DFT results

According to r2SCAN, Mg7SiN6 (Ibam) has a density of 2.96 g/cm³, an energy above competing phases of 83 meV/atom and a cohesive energy of 4.21 eV/atom.
According to r2SCAN, orthorhombic W2C has a density of 16.89 g/cm³, an energy above competing phases of 110 meV/atom, a cohesive energy of 7.86 eV/atom and a states at Fermi level of 0.45 per eV per atom. Measurements on W2C (close-packed hexagonal, P63/mmc) find a density of 17.2 g/cm³. Measurements on W2C (hexagonal) find a cohesive energy of 8.44 eV per atom (atomization energy from thermochemical data at 298 K).
At the r2SCAN level, Cu3Mn (Pm-3m) shows a density of 8.23 g/cm³, an energy above competing phases of 51 meV/atom, a cohesive energy of 3.72 eV/atom and a states at Fermi level of 0.45 per eV per atom.
At the r2SCAN level, Ni8Ca3LiO16 (P1) shows a density of 5.33 g/cm³, an energy above competing phases of 21 meV/atom, a cohesive energy of 4.84 eV/atom and a states at Fermi level of 0.12 per eV per atom.
At the r2SCAN+rVV10 level, Ga2InN3 (Pna2_1) shows a density of 6.54 g/cm³, an energy above competing phases of 20 meV/atom and a cohesive energy of 4.36 eV/atom.
At the r2SCAN level, Ni3Si (P6_3/mmc) shows a density of 8.13 g/cm³, an energy above competing phases of 31 meV/atom, a cohesive energy of 5.06 eV/atom and a states at Fermi level of 0.49 per eV per atom. In the lab, Ni3Si (cubic, Pm-3m) shows a density of 7.9 g/cm³.
According to r2SCAN+U, TaNi2Nd3O9 (P2_1/c) has a density of 7.85 g/cm³ and an energy above competing phases of 17 meV/atom.
At the r2SCAN level, Pd3WTa4Se (P4/nmm) shows a density of 14.01 g/cm³, an energy above competing phases of 37 meV/atom, a cohesive energy of 6.46 eV/atom and a states at Fermi level of 0.42 per eV per atom.
According to PBEsol, NaMgPO4 (P63) has a density of 2.57 g/cm³.
At the r2SCAN+rVV10 level, Al2GaSrLiN4 (P4_2/m) shows a density of 4.35 g/cm³, an energy above competing phases of 17 meV/atom and a cohesive energy of 4.88 eV/atom.
According to vdW-DF-cx, Ge2Se3 (P-3m1) has a density of 5.84 g/cm³, an energy above competing phases of -3 meV/atom and a states at Fermi level of 0.40 per eV per atom.
At the r2SCAN level, BeMg4Si10O25 (Ccc2) shows a density of 2.37 g/cm³, an energy above competing phases of 42 meV/atom and a cohesive energy of 6.21 eV/atom.
According to r2SCAN, TiMgN2 (R-3m) has a density of 4.27 g/cm³, an energy above competing phases of -120 meV/atom and a cohesive energy of 5.56 eV/atom.
According to r2SCAN+U, WMgO4 (F-43m) has a density of 2.88 g/cm³ and an energy above competing phases of 113 meV/atom. Measurements on WMgO4 (P2/c) find a density of 6841 kg/m³.
At the r2SCAN+rVV10 level, NiWNa6As4 (I222) shows a density of 4.24 g/cm³, an energy above competing phases of 61 meV/atom and a cohesive energy of 3.11 eV/atom.
At the r2SCAN level, YMg7Zr2 (P-6m2) shows a density of 3.13 g/cm³, an energy above competing phases of 124 meV/atom, a cohesive energy of 2.67 eV/atom and a states at Fermi level of 0.62 per eV per atom.
According to PBEsol, Ta4Si2C5 (R-3m) has a density of 11.29 g/cm³, an energy above competing phases of 211 meV/atom and a states at Fermi level of 0.47 per eV per atom.
At the r2SCAN level, Al2O3 (Cm) shows a density of 3.38 g/cm³, an energy above competing phases of 39 meV/atom and a cohesive energy of 6.41 eV/atom. Experiment gives Al2O3 (corundum, R-3c) a density of 3.98 g/cm³. Experiment gives Al2O3 (phase not stated) a cohesive energy of 6.386 eV per atom (heats of formation).
According to r2SCAN+rVV10, MoHf2Te2 (I4/mmm) has a density of 10.10 g/cm³, an energy above competing phases of 39 meV/atom, a cohesive energy of 5.51 eV/atom and a states at Fermi level of 0.39 per eV per atom.
At the r2SCAN+rVV10 level, Cu6Th3Ba3Sb8 (R3) shows a density of 8.25 g/cm³ and a cohesive energy of 4.40 eV/atom.
According to r2SCAN, Ac2Sb3S2 (Cmcm) has a density of 7.07 g/cm³, an energy above competing phases of 106 meV/atom, a cohesive energy of 4.42 eV/atom and a states at Fermi level of 0.20 per eV per atom.
At the r2SCAN level, TiCdO3 (R3c) shows a density of 6.12 g/cm³, an energy above competing phases of 30 meV/atom and a cohesive energy of 5.37 eV/atom. Experiment gives TiCdO3 (orthorhombic, Pnma) a density of 6.5 g/cm³ (298 K).
At the rev-vdW-DF2 level, BiLa2NaTeSe (P-3m1) shows a density of 6.05 g/cm³ and an energy above competing phases of 17 meV/atom.
At the r2SCAN level, SiO2 (C2/m) shows a density of 1.76 g/cm³, an energy above competing phases of 21 meV/atom and a cohesive energy of 6.45 eV/atom. Measurements on SiO2 (amorphous, fused quartz glass) find a density of 2.2 g/cm³ (293 K). Measurements on SiO2 (quartz, P3121) find a cohesive energy of 1851 kJ/mol (0 K).
At the r2SCAN level, RhAsSe (P2_13) shows a density of 8.02 g/cm³, an energy above competing phases of 10 meV/atom and a cohesive energy of 4.28 eV/atom. Experimentally, RhAsSe (pyrite type, Pa-3) has a density of 8.16 g/cm³ (298 K, X-ray density).
At the r2SCAN level, WTe9O30 (R-3) shows a density of 6.46 g/cm³, an energy above competing phases of 5 meV/atom and a cohesive energy of 3.91 eV/atom.
According to r2SCAN, PtCu3Be4 (I4/mmm) has a density of 8.67 g/cm³, an energy above competing phases of 42 meV/atom, a cohesive energy of 4.35 eV/atom and a states at Fermi level of 0.28 per eV per atom.
According to r2SCAN, AuPt2HfLi2 (P4/mmm) has a density of 13.86 g/cm³, a cohesive energy of 4.90 eV/atom and a states at Fermi level of 0.213 per eV per atom.
According to r2SCAN, TbB2C (Pbam) has a density of 7.37 g/cm³, an energy above competing phases of -2 meV/atom and a states at Fermi level of 0.20 per eV per atom.
According to r2SCAN, Al2CN (P-4m2) has a density of 2.95 g/cm³, an energy above competing phases of 380 meV/atom, a cohesive energy of 5.43 eV/atom and a states at Fermi level of 0.18 per eV per atom.
At the r2SCAN level, AlSbO4 (Cmmm) shows a density of 5.77 g/cm³, an energy above competing phases of 8 meV/atom and a cohesive energy of 5.22 eV/atom.
According to r2SCAN, Ge7Si (Pm) has a density of 4.83 g/cm³, an energy above competing phases of 40 meV/atom and a cohesive energy of 3.94 eV/atom.